Computed values

rev-vdW-DF2 run on dissociation of adsorbed O₃ into adsorbed O₂ and O on Ru(10-15) (remark: not checked against measurements) finished: ΔE of reaction with adsorbates at infinite separation = -3.34 eV
rev-vdW-DF2 run on reaction MoHCp(CO)2* → MoHCp(CO)* + CO* on Mo(110) (remark: this method puts whole depositions too far uphill) finished: ΔE of reaction with adsorbates at infinite separation = 0.32 eV